First-principles data

KMgN$_{2}$H$_{3}$ in #62 by r²SCAN => elastic tensor component C$_{11}$ 25.0 GPa, elastic tensor component C$_{12}$ 13.8 GPa, elastic tensor component C$_{13}$ 12.4 GPa, elastic tensor component C$_{22}$ 80.4 GPa, elastic tensor component C$_{23}$ 8.5 GPa, elastic tensor component C$_{33}$ 23.5 GPa
YbPdAuSi2 in I-4m2 by r²SCAN => Yb 5d projected DOS at the Fermi level (states/eV per Yb atom) 0.41, Yb 4f projected DOS at the Fermi level (states/eV per Yb atom) 1.27, Pd 4d projected DOS at the Fermi level (states/eV per Pd atom) 0.27, Au 5d projected DOS at the Fermi level (states/eV per Au atom) 0.13, Si 3p projected DOS at the Fermi level (states/eV per Si atom) 0.33